Computed values

crystal	symmetry	case	theory	nearest-neighbor distance averaged over all atoms [Å]	slab thickness between the outermost nuclei [Å]	shortest interatomic distance [Å]
MgCa2O3(11-20) surface	#164	6.5 Å thin film	HSE	2.107	5.005	1.981